c-Si, defect pair of nickel in an interstitial position and a substitutional aluminum atom (Ni_i–Al_Si), charge 0, spin 1/2, about Cs symmetry, nucleus: Si with 1 Ni at 2.32 Å and 4 Si at 2.35 to 2.45 Å, 2.32 Å from the atom with the most spin / DFT-HSE06 (remark: the isotropic part lacks core polarization) / isotropic ²⁹Si hyperfine coupling a: -11.7 MHz / axial ²⁹Si hyperfine coupling b (A∥ = a + 2b): -9.99 MHz